Computed values

Crystal	Space group	System	Functional	Local spin population from Voronoi analysis [electrons]
monoclinic HfO₂	P2₁/c	Y-Zr pair (Y_Hf–Zr_Hf), charge 0, spin 1/2, about C1 symmetry, nucleus: Hf with 7 O at 2.04 to 2.21 Å, 2.14 Å from the atom with the most spin	PBEsol on HSE06 geometries	-0.010
4H-SiC	P63mc	C on Si's site next to Mg on Si's site, 4H polytype, charge -1, spin 1/2, on the quasi-cubic site of Si and the quasi-cubic site of Si, about C1 symmetry, nucleus: C with 1 C at 1.57 Å, 2 Si at 1.92 to 1.93 Å and 1 Mg at 2.26 Å, with the most spin	r2SCAN on HSE06 geometries	0.596